Calculated properties

compound; symmetry; method; remark; result
Al2NP; P-4m2, #115; PBEsol; -; "density of states within about 0.2 eV of the Fermi level 0.103 states/eV per atom; shear modulus (Hill average) 59.36 GPa; Young's modulus (Hill average) 153.7 GPa; elastic constant C11 196.8 GPa; elastic constant C12 80.70 GPa; elastic constant C13 101.7 GPa"
Nb2ZrHfO8; P-4m2, #115; PBEsol; doubtful; density of states within about 0.4 eV of the Fermi level 0.512 states/eV per atom